Computed values

With r2SCAN ΔSCF, we obtain for a Bi$_\text{Y}$ center in cubic yttrium(III) oxide [No. 206] (charge +2, on the Y site with 6 O at 2.28 Å, atom: Bi with 6 O at 2.14 Å, part of the defect) (remark: such values missed their lab check, which had only other elements; the frozen core may make Bi's shifts too large; less sure, as charge may have moved towards the hole) a Bi 4f core-level binding energy shift relative to substitutional Bi on the Y site in charge state 0 of 1.17 eV and a final-state relaxation contribution to the Bi 4f BE shift (reference: Bi on the Y sublattice at charge 0) of -0.12 eV.